First-principles data

With r²SCAN, we obtain for Sb₂SiTi₄ in #140 a bulk modulus B0 of 92 GPa.
Calculations on Cu2HgZn3Al2Te8 in C2 with r²SCAN yield a bulk modulus B0 of 51 GPa.
With r²SCAN, we obtain for TiMoN2 in P63/mmc a bulk modulus B0 of 323 GPa.
Calculations on Ag₃AuTe₈Ti₂Tl₄ in #16 with r²SCAN+rVV10 yield a bulk modulus B0 of 26 GPa.
Calculations on Ni2GeSi3 in P-4m2 with r²SCAN yield a bulk modulus B0 of 150 GPa.
With r²SCAN, we obtain for Pa2CuAu3 in Pmm2 a bulk modulus B0 of 88 GPa.
Calculations on GeN₂TeZr₆ in #59 with PBEsol yield a bulk modulus B0 of 159 GPa.
Calculations on AlCdF₆Li in #188 with r²SCAN+rVV10 yield a bulk modulus B0 of 90 GPa.
Calculations on Sc4Ti3ReN8 in R-3m with r²SCAN yield a bulk modulus B0 of 266 GPa.
Calculations on F₂La₂P in #164 with r²SCAN yield a bulk modulus B0 of 86 GPa.
Calculations on B₃NaSi in #166 with r²SCAN yield a bulk modulus B0 of 112 GPa.
With r²SCAN, we obtain for Ni6Cu3Ga2Si in Immm a bulk modulus B0 of 197 GPa.